Simulation summary

H adatom on bcc W(110), one per surface cell, surface cell area 114 Å² / PBEsol + Boltzmann transport (remark: the same calculation in r2SCAN missed its lab check) / 1 - p (0 for a specular surface) 0.124 / surface-scattering contribution to the resistivity–thickness product per surface, thick-film limit, averaged over current directions 1.67 μΩ cm nm / thickness-normalized surface resistivity contribution, Δρ·t per surface, thick film, [001] current direction 1.66 μΩ cm nm / thickness-normalized surface resistivity contribution, Δρ·t per surface, thick film, [1$\bar{1}$0] current direction 1.67 μΩ cm nm / diffuse electron scattering cross section per defect 7.3 Å² / Δ(ρt) relative to the clean surface, per defect per nm² 0.98 μΩ cm nm
zirconium [P6$_{3}$/mmc, no. 194], vacancy-mediated migration of Ti, on the Zr sublattice, in a pair with one Zr vacancy / PBEsol on r2SCAN geometries / local magnetic moment on Ti in the transition state 0.0 Bohr magnetons
carbon [Fd$\bar{3}$m, no. 227], Ni$_\text{C}$ defect, total spin moment of 3 μB in the -1 charge state and 2 μB in the -2 charge state / DFT (r2SCAN) (remark: such energies were too low in their lab check) / Franck-Condon photoionization energy for electron release from charge -2 0.31 eV / classical (Franck-Condon) emission energy for radiative hole capture at charge -2 4.05 eV
monoclinic HfO2 [P21/c], interstitial Au, in its lowest form at each charge / DFT (r2SCAN) (remark: not checked against measurements) / (3+/1+) level relative to the valence band maximum 1.42 eV / linear pressure coefficient of ε(+3/+1) − E$_{VBM}$ -7 meV/GPa / rate of change with pressure of E$_{C}$ − E$_{T}$ for the (+3/+1) level 13 meV/GPa
Mo((CH3)3CN)2Cl2 adsorbed on Mo(110) precovered with 6.8 N per nm², supercell area of 1.75 nm² / RPBE//rev-vdW-DF2 (remark: the same calculation in rev-vdW-DF2 missed its lab check on clean surfaces; the surface itself rearranges; the layer rearranges into a higher form than its reference, and a lower one may exist; it may split as it lands) / surface binding energy of the adsorbate, E$_{b}$ (negative if bound) 0.24 eV
transition state of the gas-phase silylation Ni(tmeda)Cl2 + Si2H6 → Ni(tmeda)(SiH3)Cl + SiH3Cl, singlet path; tmeda: tetramethylethylenediamine / ωB97X-D3(BJ) / length of the breaking Ni–Cl bond 2.33 Å / Mayer bond index of the breaking Ni···Cl bond 0.37 / Si···Si distance (breaking bond) 3.40 Å / Mayer bond order of the breaking Si-Si bond 0.04 / forming Ni–Si bond length 2.22 Å / Mayer's bond order for the nascent nickel-silicon bond 0.93
interstitial O at the (101)[010] symmetric tilt grain boundary in θ-CuAl2, 1.08 solute atoms per nm² / LAK + Landauer transport (remark: the same calculation in r2SCAN missed its lab check on pure metals' clean boundaries; a lower structure of the clean boundary exists) / solute-induced increase in specific grain boundary resistance 0.071 fΩ m² / specific resistance 0.749 fΩ m² / ⟨R⟩, average electron reflection probability 41.8 % / Landauer conductance per unit cross-sectional area 0.5575 ×10¹⁵ S/m²
reaction Rh(hfac)* → Rh* + hfac* on Rh(211), hfac: hexafluoroacetylacetonate / rev-vdW-DF2 (remark: this method puts whole depositions too far uphill) / ΔE of reaction with adsorbates at infinite separation 0.01 eV
HfSe$_{2}$/In$_{2}$S$_{3}$ heterobilayer with polar α-In$_{2}$Se$_{3}$-type In$_{2}$S$_{3}$, 1×1/1×1 stacking, polar layer strained to match, polarization pointing toward HfSe$_{2}$ on its tetrahedral side / HSE06 on r2SCAN+rVV10 geometries (remark: not checked against measurements) / valence band maximum of HfSe$_{2}$ relative to that of the polar layer -0.306 eV / valence-band maximum (VBM) energy of HfSe$_{2}$ aligned to the vacuum beneath the polar layer -7.850 eV / conduction band offset of HfSe$_{2}$ relative to the polar layer -1.146 eV / E$_{C}$ of HfSe$_{2}$ relative to E$_{vac}$ on the polar-layer side of the stack -6.572 eV
bare C54-TiSi2(001), reaction Ru(tmm)(CO)3 → Ru(CO)3* + tmm* (Ru(tmm)(CO)3 = tricarbonyl(trimethylenemethane)ruthenium), 1.57 nm² cell, gas at 10 Pa / transition-state theory on rev-vdW-DF2//r2SCAN+rVV10 (remark: this method missed its lab check on sticking probabilities; from a constrained structure, not a true saddle; the slab has a lower form; with estimated vibrations) / log10 of the site-normalized net reaction rate in s⁻¹ at 150 °C, with competing channels neglected 4.2 / log10 of the site-normalized net reaction rate in s⁻¹ at 250 °C, with competing channels neglected 4.2 / log10 of the site-normalized net reaction rate in s⁻¹ at 350 °C, with competing channels neglected 4.1 / log10 of the site-normalized net reaction rate in s⁻¹ at 450 °C, with competing channels neglected 4.1
amorphous TiO$_{2}$ with 4.1 OH/nm², reaction O-H* + MoCp2H2 → O-MoH(C5H5)2* + H2 (MoCp2H2 = bis(cyclopentadienyl)dihydridomolybdenum), cell footprint 1.46 nm², gas pressure set to 10 Pa / transition-state theory on r2SCAN+rVV10 (remark: this method missed its lab check on sticking probabilities; one patch of a glass that a learned potential made) / log10 of the site-normalized net reaction rate in s⁻¹ at 150 °C, with competing channels neglected -2.6 / log10 of the site-normalized net reaction rate in s⁻¹ at 250 °C, with competing channels neglected -1.0 / log10 of the site-normalized net reaction rate in s⁻¹ at 350 °C, with competing channels neglected -0.7 / log10 of the site-normalized net reaction rate in s⁻¹ at 450 °C, with competing channels neglected -0.5
wurtzite gallium nitride [P6$_{3}$mc, no. 186], Al$_\text{Ga}$-V$_\text{Ga}$ pair, charge 0, spin 3/2, about Cs symmetry, nucleus: Ga with 4 N at 1.91 to 1.96 Å, 3.83 Å from the atom with the most spin, mean of 2 alike / PBEsol on HSE06 geometries / Voronoi spin population of the atom 0.000 electrons
gas-phase dissociative ionization e⁻ + MoCp2(NH2)2 → MoCp2(NH2)⁺ + NH2 + 2 e⁻ / B2GP-PLYP-D3(BJ)//ωB97X-D3(BJ) (remark: not checked against measurements) / 0 K thermochemical threshold energy 7.15 eV
magnesium oxide [Fm$\bar{3}$m, no. 225], P$_\text{O}$ defect, total spin moment of 2 μB in the +1 charge state and 1 μB in the 0 charge state / hybrid DFT (HSE06) (remark: such values missed their lab check) / relaxation energy in charge state +1, from the equilibrium geometry of charge state 0 1.03 eV / Huang–Rhys factor in charge state +1, starting from the geometry of charge state 0 17 / effective vibrational energy ħΩ of the charge +1 state along the +1/0 configuration coordinate 49 meV / relaxation energy in charge state 0, from the equilibrium geometry of charge state +1 1.08 eV / Huang–Rhys factor in charge state 0, starting from the geometry of charge state +1 18 / effective vibrational energy ħΩ of the charge 0 state along the +1/0 configuration coordinate 50 meV
Si(100)-(2×1), with one OH and one H on each dimer, and every OH on the same side of the row, MoO2Cl2 adsorbed, 1.18 nm² cell / transition-state theory on optB88-vdW//r2SCAN+rVV10 (remark: not checked against measurements) / activation energy of non-dissociative desorption at 250 °C (Arrhenius) 0.87 eV / 150 °C rate constant for desorption as the intact molecule, as log10(k/s⁻¹) 7.7 / 250 °C rate constant for desorption as the intact molecule, as log10(k/s⁻¹) 9.7 / 350 °C rate constant for desorption as the intact molecule, as log10(k/s⁻¹) 11.0 / 450 °C rate constant for desorption as the intact molecule, as log10(k/s⁻¹) 12.0
diamond-cubic germanium [Fd$\bar{3}$m, no. 227], Y$_\text{Ge}$ defect, most stable geometry for each charge state / hybrid DFT (HSE06) / relaxation volume at charge -1, Fermi level at the top of the valence band 10.9 Å3 / V$_{rel}$ (q = -1, E$_{F}$ = CBM) 2.8 Å3 / sensitivity of the defect formation energy to biaxial tensile strain in the (001) plane, charge state -1, electron chemical potential at the VBM -64 meV/% / rate of change of the formation energy with uniaxial-stress tensile strain along [110], q = -1, Fermi energy at the valence band edge, lowest value over orientations -57 meV/% / upper limit over orientations of the formation energy vs. tensile strain slope, uniaxial stress along [110], charge -1, Fermi energy at the valence band edge -6 meV/%
reaction Ru(dmbd)(CO)3* → Ru(CO)3* + dmbd* on Al-terminated RuAl(100), dmbd: 2,3-dimethylbutadiene / RPBE//rev-vdW-DF2 (remark: DFT didn't follow the whole path) / energy of the activated complex relative to the reactant in the gas phase 0.55 eV
B2/PtSi(011), Si-terminated, axes b < a < c / rev-vdW-DF2 / net atoms-in-molecules (AIM) charge of the adsorbate -0.87 e / adsorbate-induced work function change, one adsorbate per 1.58 nm² 0.02 eV / highest adsorbate normal-mode frequency (harmonic approximation) 1060 1/cm
a-HfAl$_{2}$O$_{5}$, reaction Al-O + NH3 → Al-NH2 + H-O of one molecule with one Al-O bond, at one 1.83 Å bond picked for a low transition state and for a low product, with the attacked Al bonded to 4 O, and the leaving O to 2 Al and 1 Hf at angles of 109° and 132° to the bond / transition-state theory on r2SCAN+rVV10 (remark: not checked against measurements; a learned potential made the glass; other bonds change too; may be several orders of magnitude too high; the search is unsure in glasses with a metal; no tunnelling or back reaction) / log₁₀ of the pseudo-first-order rate constant per bond in s⁻¹, in equilibrium with gas at 1 bar and 25 °C -17.2
elementary step CH$_{3}$CHC(O)CHCHCHCH* + O* → CH$_{3}$CHC(O)CHCHCHC* + OH* on Ir(111) / harmonic transition-state theory on optB88-vdW//rev-vdW-DF2 (remark: the same calculation in rev-vdW-DF2 missed its lab check on barriers) / log10 of the forward rate constant in s⁻¹ at 200 °C, per site at unit coverages -0.5 / log10 of the forward rate constant in s⁻¹ at 300 °C, per site at unit coverages 2.0 / log10 of the forward rate constant in s⁻¹ at 400 °C, per site at unit coverages 3.8 / log10 of the reverse reaction rate per site in s⁻¹ at unit coverages and 300 °C 3.9
free pair of neutral zinc and iridium atoms, different orbitals for different spins, lowest state found / scalar-relativistic PBE0 (remark: unlike r2SCAN's) / net number of unpaired electrons at 2 Å 1
gaseous Ta(NMe2)3⁻, doublet, anion of: tris(dimethylamido)tantalum / ωB97X-D3(BJ) (remark: the ion is at best metastable) / Hirshfeld atomic charge of Ta 0.12 e / algebraically smallest sum of Hirshfeld atomic charges over one N(CH₃)₂ ligand -0.40 e / highest charge on one dimethylamino ligand from Hirshfeld population analysis -0.36 e / integrated spin density on the Ta atom (Hirshfeld partitioning) 0.91 / min. Hirshfeld spin pop., single NMe2 ligand 0.01 / highest Hirshfeld fragment spin population among the dimethylamido ligands 0.06
cristobalite-like germanium diselenide [I$\bar{4}$2d, no. 122], O$_\text{i}$ defect / DD-RSH-CAM (remark: a lower state may be missing; this method missed its lab check) / maximum stable charge state 2 e / lower end of the stable charge-state range -2 e
bare bixbyite-type In$_{2}$O$_{3}$(111), ligand transfer O* + NbF5 → O-NbF4* + F*, which hands F to a top In atom (originally bonded to 5 O), 1.78 nm² supercell / r2SCAN+rVV10 (remark: not checked against measurements) / binding energy of the reactant on the surface before reaction (negative if bound) -2.57 eV / product energy with respect to the separated reactants -2.11 eV / lowest reaction energy found among the sites, separated reactants to product -2.17 eV